First-principles data

formula; symmetry; system; functional; remark; result
LiCu2Sn(11-20) surface; P6_3/mmc; -; RPBE; on (11−20), nearest to Cu and Li; "activation barrier E_a for dissociating gaseous CO2 on the surface, calculated with the RPBE functional 0.69 eV; RPBE energy barrier for CO2 dissociation from the molecularly adsorbed state 0.94 eV; E_TS for CO2 dissociation in RPBE 0.69 eV; dissociative chemisorption energy of CO2 with fragments on neighbouring sites at the RPBE level 0.10 eV"
BaCu9Sn4; I4/mcm; (001) surface; RPBE; on (001), C next to Cu, O to Ba and Cu; "activation barrier E_a for dissociating gaseous CO2 on the surface, calculated with the RPBE functional 1.056 eV; RPBE energy barrier for CO2 dissociation from the molecularly adsorbed state 1.20 eV; E_TS for CO2 dissociation in RPBE 1.06 eV"
Ta5Ge3; I4/mcm; (213) surface; RPBE; on (213); activation barrier E_a for dissociating gaseous CO2 on the surface, calculated with the RPBE functional 0.00 eV